Computed values

## rhombohedral Ba$_{2}$BiTaO$_{6}$ (space group R$\bar{3}$), $\mathrm{Re_{Ta}}$ defect, substitution level 1/4
PBEsol results
total spin moment per cell: 2 μB
maximum atom-resolved spin moment: 0.990 μB

## magnesium aluminate spinel (space group Fd$\bar{3}$m), $\mathrm{In_{Mg}}$ defect, substitution level 1/8
r2SCAN results
total spin moment per cell: 1 μB
maximum atom-resolved spin moment: 0.152 μB

## rhombohedral RbZn$_{2}$BO$_{3}$Br$_{2}$ (space group R32), $\mathrm{Zn_{Br}}^{0}$ defect, 36-atom supercell
r2SCAN results
total spin moment per cell: 1 μB
maximum atom-resolved spin moment: 0.150 μB

## cubic Pd$_{7}$Ni (space group Fm$\bar{3}$m), $\mathrm{H_{i}}^{0}$ defect, 32-atom supercell
r2SCAN+rVV10 results
remark: doubtful
total spin moment per cell: 12.79 μB

## triclinic Cd$_{4}$Sn$_{5}$GeO$_{16}$ (space group P$\bar{1}$), $\mathrm{V_{Cd}}^{0}$ defect (site 2 of 2), 26-atom supercell
r2SCAN results
total spin moment per cell: 2 μB
maximum atom-resolved spin moment: 0.763 μB

## wolframite-type MgMoO4 (space group P2/c), Ga substituting for Mg, 1 in 4
MS-B86bl results
total spin moment per cell: 1 μB
maximum atom-resolved spin moment: 0.485 μB

## trigonal Mg$_{2}$BeCd$_{3}$Te$_{6}$ (space group P3m1), $\mathrm{Sb_{Te}}$ defect (site 3 of 6), with 16.7% antimony
revTPSS results
remark: doubtful
total spin moment per cell: 0.120 μB
maximum atom-resolved spin moment: 0.045 μB

## rhombohedral AlN (aluminum nitride) (space group R3m), $\mathrm{V_{Al}}^{0}$ defect (site 1 of 5), 70-atom supercell
optB86b-vdW results
total spin moment per cell: 2.998 μB
maximum atom-resolved spin moment: 0.425 μB

## rhombohedral SnSb$_{2}$Te$_{4}$ (space group R$\bar{3}$m), $\mathrm{Mn_{Sn}}$ defect, substitution level 1/4
optB88-vdW results
total spin moment per cell: 5 μB
maximum atom-resolved spin moment: 4.271 μB

## NbCo4Ni (space group F-43m), Hf substituting for Nb, 1 in 4
r2SCAN+rVV10 results
remark: doubtful
total spin moment per cell: 25.1 μB

## In4Al3As6Sb (space group Cm), Pb substituting for In (site 1 of 4), 1 in 12
PBEsol results
remark: doubtful
total spin moment per cell: 0.323 μB
maximum atom-resolved spin moment: 0.037 μB

## tetragonal MgCdZn$_{2}$O$_{4}$ (space group I$\bar{4}$), $\mathrm{Cu_{Cd}}$ defect, substitution level 1/5
r2SCAN+D3(BJ) results
total spin moment per cell: 1 μB
maximum atom-resolved spin moment: 0.666 μB

## CdPo (space group F-43m), neutral Cd-on-Po antisite, 32-atom cell
PBEsol results
remark: doubtful: the moment doesn't fit the electron count, so bands are partly filled on this k-mesh
total spin moment per cell: 0.591 μB
maximum atom-resolved spin moment: 0.054 μB

## trigonal In$_{5}$Ga$_{2}$AlN$_{8}$ (space group P3m1), $\mathrm{V_{N}}^{0}$ defect (site 7 of 8), 48-atom supercell
PBEsol results
remark: doubtful
total spin moment per cell: 0.110 μB
maximum atom-resolved spin moment: 0.008 μB

## cubic Rb$_{2}$CaZnF$_{6}$ (space group Fm$\bar{3}$m), $\mathrm{S_{F}}$ defect, substitution level 1/24
DD-RSH-CAM results
total spin moment per cell: 1 μB

## Tl5F3Br2 (space group C2/m), S substituting for F (4-fold site), 1 in 9
DSH results
remark: doubtful
total spin moment per cell: 1 μB
maximum atom-resolved spin moment: 0.352 μB

## germanium-III, $\mathrm{Mn_{Ge}}$ defect (site 1 of 2), substitution level 1/48
PBEsol0 results
total spin moment per cell: 3 μB
maximum atom-resolved spin moment: 3.994 μB

## hexagonal magnesium boron nitride, $\mathrm{Fe_{B}}$ defect, substitution level 1/8
r2SCAN+rVV10 results
total spin moment per cell: 3 μB
maximum atom-resolved spin moment: 3.129 μB

## cubic CaF$_{2}$ (calcium fluoride) (space group Fm$\bar{3}$m), $\mathrm{Bi_{Ca}}$ defect, substitution level 1/16
r2SCAN results
total spin moment per cell: 1 μB
maximum atom-resolved spin moment: 0.326 μB

## cubic antiperovskite Ca$_{3}$SnO, $\mathrm{As_{Sn}}$ defect, substitution level 1/8
r2SCAN results
remark: doubtful
total spin moment per cell: 0.254 μB
maximum atom-resolved spin moment: 0.006 μB

## tetragonal VPt$_{9}$Pd$_{2}$ (space group P4/mmm), $\mathrm{Fe_{V}}$ defect, substitution level 1/4
PBEsol results
remark: doubtful
total spin moment per cell: 4.663 μB

## In2Si2O7 (space group C2/m), C substituting for O (site 3 of 3), 1 in 28
r2SCAN results
total spin moment per cell: 2 μB
maximum atom-resolved spin moment: 0.957 μB

## thortveitite-type scandium disilicate, $\mathrm{Te_{Sc}}$ defect, substitution level 1/8
mTASK results
total spin moment per cell: 1 μB
maximum atom-resolved spin moment: 0.548 μB

## β-lead dioxide, $\mathrm{Sr_{Pb}}$ defect, substitution level 1/8
MS0 results
total spin moment per cell: 2.074 μB
maximum atom-resolved spin moment: 0.467 μB

## tetragonal Bi$_{2}$O$_{2}$Se (bismuth oxyselenide) (space group I4/mmm), $\mathrm{Fe_{Bi}}$ defect, substitution level 1/10
LDA results
total spin moment per cell: 5 μB
maximum atom-resolved spin moment: 3.919 μB

## triclinic Mn$_{2}$V$_{2}$O$_{7}$ (manganese pyrovanadate) (space group P$\bar{1}$), neutral antisite vanadium on the Mn sublattice, 66-atom supercell
MS-PBEl results
total spin moment per cell: 58 μB
maximum atom-resolved spin moment: 4.445 μB

## Na2FeSe2 (space group Ibam), Cu substituting for Fe, 1 in 6
r2SCAN results
remark: not the ground state
total spin moment per cell: 21 μB
maximum atom-resolved spin moment: 3.498 μB

## monoclinic CdZn$_{6}$O$_{7}$ (space group C2), $\mathrm{N_{O}}$ defect (site 1 of 4), with 7.14% nitrogen
PBEsol+D3(BJ) results
total spin moment per cell: 1 μB
maximum atom-resolved spin moment: 0.513 μB

## ZrTiI$_{4}$, $\mathrm{Nb_{Zr}}$ defect in a sheet, substitution level 1/6
HSE06 results
total spin moment per cell: 1 μB
maximum atom-resolved spin moment: 1.359 μB

## orthorhombic lanthanum tantalate, $\mathrm{Mo_{La}}$ defect, substitution level 1/4
WC results
total spin moment per cell: 3 μB
maximum atom-resolved spin moment: 2.380 μB

## cubic Ba$_{2}$UCoO$_{6}$ (space group Fm$\bar{3}$m), $\mathrm{S_{O}}$ defect, substitution level 1/24
HISS results
total spin moment per cell: 10 μB
maximum atom-resolved spin moment: 2.601 μB

## tetragonal LiAgGa$_{2}$S$_{4}$ (space group I$\bar{4}$), $\mathrm{V_{Ga}}^{0}$ defect (site 2 of 2), 32-atom supercell
PBEsol results
remark: doubtful
total spin moment per cell: 0.152 μB
maximum atom-resolved spin moment: 0.011 μB